r2SCAN gives a F–vacancy defect pair (F_{O}–V_{O}) in β-gallium oxide a complex binding energy ((F_{O}-V_{O})³⁺ from F_{O}¹⁺ + V_{O}²⁺, isolated defects minus complex) of -0.65 eV and a complex binding energy ((F_{O}-V_{O})¹⁺ from F_{O}¹⁺ + V_{O}⁰, isolated defects minus complex) of 0.33 eV.
HSE06 gives an Al–Ca defect pair (Al_{Hf}–Ca_{Hf}) in monoclinic hafnium oxide (space group P2₁/c) (remark: the host may rearrange around Al_Hf–Ca_Hf(0); the host may rearrange around Al_Hf(+1); the host may rearrange around Ca_Hf(0)) a complex binding energy (Fermi level at the host's own trapped hole's level, isolated defects minus complex) of 0.80 eV.
HSE06 gives a La–F defect pair (La_{Ca}–Fᵢ) in alpha-calcium fluoride a complex binding energy (Fermi level in the middle of the gap, isolated defects minus complex) of 0.89 eV and a complex binding energy (neutral defects, isolated defects minus complex) of 7.52 eV.
HSE06 gives a C–O defect pair (C_{Si}–O_{N}) in beta-silicon nitride (space group P6₃/m) a complex binding energy (Fermi level at the valence band maximum, isolated defects minus complex) of 1.34 eV and a complex binding energy (Fermi level in the middle of the gap, isolated defects minus complex) of 1.78 eV.